Calculated properties

* 4H-SiC (P6_3mc, hexagonal), complex formed by vanadium on the Si site and interstitial C, 4H polytype, charge +3, Cs symmetry, local vibrational mode: the 3rd highest of 4, mostly of atoms other than the defect's C, in a phonon gap: PBEsol at r²SCAN's lattice (remark: its lab check passed, but had no case like this) vibrational frequency in the harmonic approximation 670 cm^-1
* bond scission step c-[C(CO)CCHCHCH]* → c-[CCCHCHCH]* + CO* on Pt(111): r²SCAN+rVV10//rev-vdW-DF2 (remark: the same calculation in rev-vdW-DF2 missed its lab check) forward activation barrier from the adsorbed reactant 0.99 eV
* β-Si3N4(10-10), initially bare, with 2 N replaced by 3 O at 3.0 per nm², recoil ejection of SiO from the surface, E_kick = 13.9 eV away from the surface along its normal, on SiO as a whole incl. bridging ligands, single run, 2 Si-N, 1 Si-O and 1 O-Si anchoring bonds, Si 0.88 Å below the topmost atom, 1.32 nm² cell, 0 K, fragment tracked as kicked atoms with attached ligands, dissociated ones removed: r²SCAN molecular dynamics surface-normal kinetic energy of the escaping fragment at 118.66 fs 0.97 eV
* H-terminated GaN(0001) apart from the reaction site, reaction GeH4(g) + NH2* → NH(GeH3)* + H2(g) (exchange with a surface group; the two bonds swap partners) at a surface Ga atom, fractional H surface coverage 0.75, Ga-H at a neighbouring site, slab supercell with 1.05 nm² surface area per side: transition-state theory on rev-vdW-DF2//r²SCAN+rVV10 (remark: not checked against measurements; the surface rearranged as it relaxed) base-10 logarithm of the per-site rate (s⁻¹, per free site) of barrier crossing from the gas at 1 Torr and 700 °C 2.1, base-10 logarithm of the per-site rate (s⁻¹, per free site) of barrier crossing from the gas at 1 Torr and 900 °C 2.3, base-10 logarithm of the per-site rate (s⁻¹, per free site) of barrier crossing from the gas at 1 Torr and 1100 °C 2.4, log10 k_int (k_int in s⁻¹, from an intermediate) at 700 °C 6.8, log10 k_int (k_int in s⁻¹, from an intermediate) at 900 °C 7.8, log10 k_int (k_int in s⁻¹, from an intermediate) at 1100 °C 8.5